added chlorine atom in amorphous Ru₈₀P₂₀, in one cell, at the highest saddle of the easiest endless path, with nearby atoms Ru 2.18, Ru 2.22, Ru 2.23, Ru 2.28, Ru 2.54, Ru 2.71 Å away by r2SCAN (remark: a learned potential made the glass; no mode is imaginary here, as the unstable one also moves the host) -> vibrational frequency of Cl in the fixed host (lowest of three modes) 248 cm⁻¹, vibrational frequency of Cl in the fixed host (middle of three modes) 366 cm⁻¹, vibrational frequency of Cl in the fixed host (highest of three modes) 407 cm⁻¹
added chlorine atom in amorphous Al₆₀Ti₄₀, in one cell, at the highest saddle of the easiest endless path, with nearby atoms Ti 2.26, Al 2.29, Ti 2.33, Ti 2.34 Å away by r2SCAN (remark: a learned potential made the glass; no mode is imaginary here, as the unstable one also moves the host) -> vibrational frequency of Cl in the fixed host (lowest of three modes) 142 cm⁻¹, vibrational frequency of Cl in the fixed host (middle of three modes) 325 cm⁻¹, vibrational frequency of Cl in the fixed host (highest of three modes) 341 cm⁻¹